First-principles data

[HSE06 ΔSCF on r2SCAN+rVV10 geometries] Cl:Si0.5Ge0.5(100)-(2×1) with both atoms of every dimer singly Cl-terminated, surface Ge atom (bonded to 2 Cl, Si and Ge; 2.1 Å below the adsorbate-free surface's top heavy atom) beside intact adsorbed O2, coverage 0.82 per nm² (remark: one random arrangement of the alloy; a 3p hole stands in for the 3d one; at best metastable, as a reacted form is lower; a bond of the surface opens; less sure, as electrons probably drifted into a level that the hole pulls down): core-level Ge 3d5/2 binding energy (from the vacuum level of the adsorbate-free surface, calibrated to one measured line) = 36.84 eV, core-level Ge 3d5/2 binding-energy shift (relative to the substrate's own line) = 1.73 eV
[r2SCAN ΔSCF on r2SCAN+rVV10 geometries] bare Ge(100) slab with p(2×2) dimer buckling, surface Ge atom (bonded to 3 Ge, and to C of the adsorbate; 0.6 Å below the adsorbate-free surface's top heavy atom) beside intact adsorbed pyrrole, coverage 0.78 per nm² (remark: a 3p hole stands in for the 3d one): core-level Ge 3d5/2 binding energy (from the vacuum level of the adsorbate-free surface, calibrated to one measured line) = 34.07 eV, core-level Ge 3d5/2 binding-energy shift (relative to the substrate's own line) = 0.27 eV, initial-state part of the Ge 3d5/2 shift (relative to the substrate's own line) = 0.23 eV, final-state (screening) part of the Ge 3d5/2 shift (relative to the substrate's own line) = 0.04 eV